First-principles data

| Crystal | Space group | System | Functional | Total magnetization of the cell [μB] | Largest local spin magnetic moment μ_spin [μB] |
|---|---|---|---|---|---|
| H₄CoO₂Cl₂ | C2/m | Fe(Co) center, 1 in 4 | DFT (PBEsol) | 13 | 3.615 |
| NaMgF3 | Cmcm | Ga substituting for Mg, 16.7% Ga | WC | 0.928 | 0.415 |
| K2NiF4-type rubidium tetrachlorocadmate | - | V(Cd)× center, 35-atom cell | DFT (PBEsol) | 2.001 | 0.187 |
| In3AlO6 | R3 | neutral Al vacancy, 40-atom cell | DFT (PBEsol) | 3 | 0.375 |